Computed values

- V2WC3 [P-62c], (10-10) slab, film 8.5 angstroms in thickness: PBEsol mean distance to the nearest neighbour 2.029 Å, distance between the film's outermost nuclei 6.915 Å, shortest distance between two atoms 1.901 Å
- Li2AgSn2, slab cut parallel to the (001) plane, thickness ≈ 10 Å, indices referred to the ordered cell, Na substituted for the outermost Li: PBEsol mean distance to the nearest neighbour 2.794 Å, height between the outermost atoms 9.254 Å, distance from a replaced site to the nearest atom of the rest of the film 3.133 Å
- cinnabar HgTe, (10-10) slab, film 6.8 angstroms in thickness: PBE mean distance to the nearest neighbour 2.756 Å, distance between the film's outermost nuclei 4.479 Å, shortest distance between two atoms 2.689 Å
- wurtzite CdSe, (10-10) slab, film 14.9 angstroms in thickness: PBEsol mean distance to the nearest neighbour 2.601 Å, distance between the film's outermost nuclei 12.94 Å, shortest distance between two atoms 2.524 Å
- AgAl5 [P2/m], (001) slab, film 6.9 angstroms in thickness: LDA mean distance to the nearest neighbour 2.810 Å, distance between the film's outermost nuclei 4.676 Å, shortest distance between two atoms 2.805 Å
- InGaZnO4 [R3m], (11-20) slab, film 6.7 angstroms in thickness: PBE mean distance to the nearest neighbour 1.958 Å, distance between the film's outermost nuclei 5.276 Å, shortest distance between two atoms 1.864 Å
- ordered MgSn0.5Si0.5N2 [I-4], (100) slab, film 11.8 angstroms in thickness: PBEsol mean distance to the nearest neighbour 1.868 Å, distance between the film's outermost nuclei 10.87 Å, shortest distance between two atoms 1.726 Å
- ordered Ta0.5Nb0.5 [Cmme], (010) slab, film 9.4 angstroms in thickness: PBE mean distance to the nearest neighbour 2.777 Å, distance between the film's outermost nuclei 6.843 Å, shortest distance between two atoms 2.764 Å
- scheelite-type YAsO4 [I41/a], (001) surface, 11.1 Å film: r²SCAN mean distance to the nearest neighbour 1.804 Å, distance between the film's outermost nuclei 10.21 Å, shortest distance between two atoms 1.693 Å
- Ag2Al3, slab cut parallel to the (001) plane, thickness ≈ 10 Å, indices referred to the ordered cell, Sn substituted for the outermost Al: PBE mean distance to the nearest neighbour 2.753 Å, height between the outermost atoms 9.163 Å, distance from a replaced site to the nearest atom of the rest of the film 2.920 Å
- ordered Hf0.75Ti0.25O2 [Immm], (001) slab, film 10.1 angstroms in thickness: PBEsol mean distance to the nearest neighbour 1.971 Å, distance between the film's outermost nuclei 9.264 Å, shortest distance between two atoms 1.787 Å
- L12 TiZn3 [Pm-3m], (111) surface, 17.8 Å film: PBEsol mean distance to the nearest neighbour 2.675 Å, distance between the film's outermost nuclei 15.55 Å, shortest distance between two atoms 2.614 Å
- Ga2Al2P3Cl3, slab cut parallel to the (100) plane, thickness ≈ 10 Å, indices referred to the ordered cell, N substituted for the outermost P: PBEsol mean distance to the nearest neighbour 2.064 Å, height between the outermost atoms 10.84 Å, distance from a replaced site to the nearest atom of the rest of the film 1.792 Å
- α-CsCl [Pm-3m], (110) slab, film 11.5 angstroms in thickness: PBEsol (remark: doubtful) mean distance to the nearest neighbour 3.465 Å
- ordered Cd0.5Hg0.5S [R3m], (11-20) slab, film 6.2 angstroms in thickness: PBEsol mean distance to the nearest neighbour 2.476 Å, distance between the film's outermost nuclei 4.481 Å, shortest distance between two atoms 2.446 Å
- TaTe4 [P4/mcc], (100) slab, film 13.2 angstroms in thickness: PBE mean distance to the nearest neighbour 2.896 Å, distance between the film's outermost nuclei 10.87 Å, shortest distance between two atoms 2.863 Å
- Al3Co, (111) film, about 11 Å thick, with In for the outermost Al: LDA mean distance to the nearest neighbour 2.515 Å, height between the outermost atoms 9.549 Å, distance from a replaced site to the nearest atom of the rest of the film 2.718 Å
- TiPtSi2 [Pmn21], (100) slab, film 5.4 angstroms in thickness: PBE mean distance to the nearest neighbour 2.477 Å, distance between the film's outermost nuclei 3.837 Å, shortest distance between two atoms 2.396 Å
- Na4SnS4 [P-421c], (001) slab, film 7.0 angstroms in thickness: PBE mean distance to the nearest neighbour 2.593 Å, distance between the film's outermost nuclei 6.089 Å, shortest distance between two atoms 2.405 Å
- ordered Ta0.5Nb0.5As0.5P0.5 [Imm2], (100) slab, film 11.8 angstroms in thickness: PBEsol mean distance to the nearest neighbour 2.493 Å, distance between the film's outermost nuclei 10.38 Å, shortest distance between two atoms 2.354 Å
- AuAgSn2 [P-3m1], (10-10) slab, film 11.2 angstroms in thickness: LDA mean distance to the nearest neighbour 2.744 Å, distance between the film's outermost nuclei 9.424 Å, shortest distance between two atoms 2.734 Å
- TaVC2 [R-3m], (11-20) slab, film 4.6 angstroms in thickness: PBE mean distance to the nearest neighbour 2.079 Å, distance between the film's outermost nuclei 3.120 Å, shortest distance between two atoms 1.987 Å
- ordered Sc0.4In0.2Al0.4N [C2/m], (100) slab, film 4.4 angstroms in thickness: PBEsol mean distance to the nearest neighbour 1.949 Å, distance between the film's outermost nuclei 3.438 Å, shortest distance between two atoms 1.864 Å
- FePtGa2 [P4/mmm], (110) slab, film 8.4 angstroms in thickness: PBEsol (remark: doubtful) mean distance to the nearest neighbour 2.498 Å, distance between the film's outermost nuclei 6.626 Å, shortest distance between two atoms 2.408 Å
- orthorhombic Cu2GeSe3 [Imm2], (100) surface, 4.0 Å film: r²SCAN mean distance to the nearest neighbour 2.318 Å, distance between the film's outermost nuclei 2.536 Å, shortest distance between two atoms 2.297 Å
- ordered GeS0.25Se0.25Te0.5 [P21/m], ultrathin sheet, 1 layer thick: rev-vdW-DF2 mean distance to the nearest neighbour 2.611 Å, height between the outermost atoms 8.608 Å, lattice constant a 4.048 Å, lattice constant b 8.566 Å
- ZnAl2P2I2 [Fmm2], sheet, 2 layers: PBE+D3(BJ) mean distance to the nearest neighbour 2.412 Å, height between the outermost atoms 9.400 Å, mean spacing of the layers 6.028 Å
- Fe2Ni3, slab cut parallel to the (100) plane, around 7 Å thick, {211} surface in the parent cubic setting, substitutional Pd on the outermost Fe sites: PBEsol mean distance to the nearest neighbour 2.424 Å, height between the outermost atoms 6.554 Å, distance from a replaced site to the nearest atom of the rest of the film 2.539 Å
- CoNiGeSi [P21/m], (001) slab, film 5.9 angstroms in thickness: PBE mean distance to the nearest neighbour 2.280 Å, distance between the film's outermost nuclei 4.791 Å, shortest distance between two atoms 2.267 Å
- Hf2ZrSe3Te3 [Cm], sheet, 2 layers: PBE+D3(BJ) mean distance to the nearest neighbour 2.736 Å, height between the outermost atoms 10.14 Å, mean spacing of the layers 6.415 Å
- TiZn, (110) film, about 9 Å thick, with Al for the outermost Zn: PBEsol mean distance to the nearest neighbour 2.697 Å, height between the outermost atoms 7.338 Å, distance from a replaced site to the nearest atom of the rest of the film 2.729 Å
- AuFeSe2 [R3m], (11-20) slab, film 8.2 angstroms in thickness: PBE (remark: doubtful: the cells may differ in a second way, such as a distortion that only some of them made, so their differences needn't come from the stated change) mean distance to the nearest neighbour 2.389 Å, distance between the film's outermost nuclei 5.710 Å, shortest distance between two atoms 2.284 Å